Calculated properties

KZn2F6 (space group P-31m) by r²SCAN (remark: the magnetic order is undecided) -> maximum atomic magnetic moment μ$_{max}$ 0.17 Bohr magnetons, spontaneous magnetization 0.09 T, magnitude of the spin polarization at the Fermi level 100 %, energy by which FM order is favored over the best competing order 0.0 meV per magnetic atom
Ba$_{2}$ZnV$_{2}$O$_{8}$(100) surface (space group No. 14) by r2SCAN+U -> ionization potential 6.7 eV
CdZn$_{2}$Te$_{3}$ (space group No. 44) by r²SCAN -> mean atomic volume 31 A^3/atom
Hg$_{2}$CdTe$_{3}$ (space group No. 36) by the study of doping limits (r2SCAN+rVV10, against HSE06's band edges) -> Fermi-level limit for hole doping, measured upward from the top of the valence band -0.38 eV, depth of the n-type pinning level below the bottom of the conduction band -0.39 eV
Li$_{4}$Sr$_{3}$Si$_{2}$N$_{6}$ (space group No. 12) by r2SCAN+rVV10 -> calculated VBM–CBM gap 2.5 eV
Cu$_{2}$HgSiTe$_{2}$Se$_{2}$ (space group No. 5), N$_{i}$ center by the study of a defect (r2SCAN+rVV10, against HSE06's band edges) -> ΔH$_{f}$ of the defect at E$_{F}$ = E$_{VBM}$ + E$_{g}$/2 in its most favorable growth limit 3.93 eV, interstitial formation energy at mid-gap (elemental reference) 1.82 eV
Ta$_{2}$VB$_{4}$ (space group No. 71) by r²SCAN -> modulus of rigidity 221 GPa, modulus of elasticity 530 GPa
Si2ON2 (space group Cmc21) by derived from HSE06, and from the study of self-trapping (r2SCAN, with the carrier's self-interaction removed), with any spin-orbit correction -> calculated bandgap with any SOC correction, minus the depth of the electron polaron level 3.35 eV
foordite SnNb$_{2}$O$_{6}$ by r²SCAN -> enthalpy of formation -2.6 eV atom⁻¹
AgMg$_{8}$Al$_{15}$O$_{32}$ (space group No. 166) by r²SCAN -> mean atomic volume 10 A^3/atom
K$_{2}$Ga$_{4}$O$_{7}$(10$\bar{1}$0) surface (space group No. 162) by r2SCAN+rVV10 -> semilocal electron affinity χ = E$_{vac}$ − E$_{C}$ 1.56 eV, ionization energy (IE) calculated with a semilocal XC functional 5.42 eV
Li$_{8}$TaNb$_{7}$O$_{24}$ (space group No. 146), In$_{Ta}$ center by the study of a defect (r2SCAN, against HSE06's band edges, with one trapped carrier's self-interaction removed) -> ΔH$_{f}$ of the defect at E$_{F}$ = E$_{VBM}$ + E$_{g}$/2 in its most favorable growth limit 1.32 eV